Computed values

GeSb2Te4 in R3m, -2% biaxial strain in the (0001) plane by HSE06 → theoretical energy band gap 0.26 eV
CaNiSi3 in No. 107 by r2SCAN → resistivity ρ at 300 K 18.5 uOhm cm
Hf4SnC2Se in No. 187 by HSE06 → density of states within about 0.2 eV of the Fermi energy 0.266 states/eV per atom
SrMgSi in No. 62 by r2SCAN → cell length a 7.817 Å, b-axis lattice constant 4.606 Å, lattice parameter c 8.454 Å, mass per unit volume 3.055 g/cm3, ⟨d_NN⟩ 2.940 Å, average distance between Si and its 9 nearest neighbours 3.100 Å
ScGaN2 in R3m, on the lattice of ScAlN2 by TM → theoretical energy band gap 2.36 eV
K2HfCl2I4 in C2/m, -1.2% uniaxial strain along [001] by GW (G0W0@r2SCAN) → theoretical direct band gap 4.310 eV
zinc tin antimonide in No. 122, -3% uniaxial strain along [110] by vdW-DF-C09 → lowest zone-centre optic mode frequency (negative when imaginary) 41.96 cm⁻¹
Ni2In3 in No. 164, +1.6% uniaxial strain along [11-20] by r2SCAN → cell length a 4.372 Å, lattice parameter c 5.294 Å, mass per unit volume 8.658 g/cm3, ⟨d_NN⟩ 2.620 Å, minimum first-shell distance around Ni 2.618 Å, maximum distance from Ni to its first-shell neighbors 2.967 Å [measured: unstrained Ni2In3 (δ', D5_13, P-3m1): a = 4.39, c = 5.3 Å]
Hf2SnSiO8 in No. 35 by PET-OMat-S (machine-learned potential) → lowest zone-centre optic mode frequency (negative when imaginary) 63.58 cm⁻¹
Na4BaP2 in No. 166 by HSE06 → theoretical direct band gap 1.590 eV
BaSe2Te in No. 9 by HSE06 (remark: doubtful: it relaxed to a cell whose proportions differ from the given one's by over 8%) → average volume per atom 38.4 Å³/atom
GaB3P2Sb2 in No. 35 by r2SCAN → mass per unit volume 5.015 g/cm3, ⟨d_NN⟩ 2.146 Å, cell length a 7.164 Å, b-axis lattice constant 7.277 Å, lattice parameter c 5.177 Å, average Ga-site bond length (4 nearest neighbors) 2.368 Å
BaPdZn2 in R3m by PBEsol → theoretical energy band gap 0.00 eV
MgScTi in No. 129, on the lattice of MgScZr by r2SCAN-L → theoretical energy band gap 0.00 eV
GaAlB2As4 in No. 38 by LDA → theoretical energy band gap 0.53 eV
K2Ga2S2TeSe in No. 6 by PBEsol0 → theoretical direct band gap 2.636 eV
Cu2MnSiS3Te in Cm by PET-OMat-S (machine-learned potential) (remark: not the ground state) → E_form -0.39 eV per atom
YAlCO in P63mc by PBEsol (remark: doubtful) → phonon thermal conductivity along the c-axis at 300 K 20.23 W/(m K)
Sn2GeSiO8 in No. 65 by PBEsol → hole effective mass (harmonic mean over directions) 1.367 m₀, G_H 116.7 GPa, Young's modulus (Voigt–Reuss–Hill average) 298.6 GPa, Hill-averaged Poisson ratio 0.280, longitudinal sound velocity v_l (polycrystalline) 7.819 km s⁻¹
BaRuPb2O6 in No. 148 by PBEsol → lowest zone-centre optic mode frequency (negative when imaginary) 75.82 cm⁻¹
LiBeAs in No. 194 by r2SCAN → E_form -0.04 eV per atom
MoNiGe2 in P4mm, on the lattice of MoNiCu2 by HSE06 → theoretical energy band gap 0.00 eV
Zr4Mo in No. 12 by r2SCAN → average volume per atom 21.4 Å³/atom
MgLaCoAl2 in No. 123 by PBEsol → average volume per atom 19.6 Å³/atom
Mg2Zn2S3Te in R3m, +0.75% biaxial strain in the (0001) plane by HSE06 (remark: without LO-TO splitting) → highest-frequency Γ mode without LO–TO splitting 392 cm⁻¹
Rb4HClBr2 in P2/m by r2SCAN (remark: without LO-TO splitting) → highest-frequency Γ mode without LO–TO splitting 462 cm⁻¹
GaAl2Sb3 in No. 157 by r2SCAN → lowest zone-centre optic mode frequency (negative when imaginary) 48.23 cm⁻¹, direction-averaged lattice contribution to the thermal conductivity at 300 K 36.02 W/(m K), phonon thermal conductivity κ_ph in the plane normal to c at 300 K 36.00 W/(m K), phonon thermal conductivity along the c-axis at 300 K 36.06 W/(m K), lattice thermal conductivity (κ_xx + κ_yy + κ_zz)/3 at 300 K with one isotope per element 36.76 W/(m K)
Al2B3N5 in No. 160, at 10 GPa by vdW-DF2 → average volume per atom 7.9 Å³/atom
Au3As in No. 221 by r2SCAN → average volume per atom 29.2 Å³/atom
rubidium germanide in No. 189 by PBEsol → theoretical energy band gap 0.94 eV
Cd2Zn4SeS5 in No. 1, +2% uniaxial strain along [001] by Stillinger-Weber (force field) → E_strain 2.401 meV per atom, longitudinal stress in uniaxial tension (+) or compression (−) 1.802 GPa
WMoPt2 in P4/mmm by PBEsol → average volume per atom 15.0 Å³/atom